Calculated properties

Crystal  System  Theory  Remark  E_seg at the most stable site vs. the same site type in bulk RuAl (negative if bound) [eV]
S_Ru substitution at the Σ3 (111)[11̄0] STGB in CsCl-type RuAl  solute concentration per unit boundary area: 1.62 nm⁻²  r2SCAN  not checked against measurements  -1.33